First-principles data

* bare W(110) slab, Mo(C6H6)2 adsorbed on a full inhibitor layer of butanethiol (bound by BuSH → C4H9S* + ½ H2; 6.1 per nm²), less one molecule per cell,, cell footprint 1.48 nm²: transition-state theory on rev-vdW-DF2//r2SCAN+rVV10 (remark: not checked against measurements; a structure isn't fully relaxed; the reference layer relaxed to a lower form; with estimated vibrations) log10 of the rate constant of molecular desorption in s⁻¹ (150 °C) 12.9
* bare Pt(111) slab, tricarbonyl(trimethylenemethane)ruthenium adsorbed on a full inhibitor layer of pyridine (bound by pyridine → C5H4N* + ½ H2; 4.2 per nm²), cell footprint 1.67 nm²: transition-state theory on optB88-vdW//r2SCAN+rVV10 (remark: not checked against measurements; with estimated vibrations) log10 of the rate constant of molecular desorption in s⁻¹ (150 °C) 11.4, log10 of the rate constant of molecular desorption in s⁻¹ (250 °C) 12.6
* amorphous HfO$_2$ with 6.7 OH/nm², tetrakis(dimethylamido)hafnium adsorbed on a full inhibitor layer of pinacolborane (bound by HBpin + H* → BC6H12O2* + H2; 3.3 per nm²), cell footprint 1.19 nm²: transition-state theory on HSE06-D3(BJ)//r2SCAN+rVV10 (remark: not checked against measurements; one patch of a glass that a learned potential made; with estimated vibrations) log10 of the rate constant of molecular desorption in s⁻¹ (150 °C) 12.3
* Co(0001)-(1×1)-H with H in fcc sites, Mo(CO)6 adsorbed, cell footprint 0.84 nm²: transition-state theory on r2SCAN+rVV10 (remark: not checked against measurements; another reaction may be faster) log10 of the rate constant of molecular desorption in s⁻¹ (150 °C) 12.3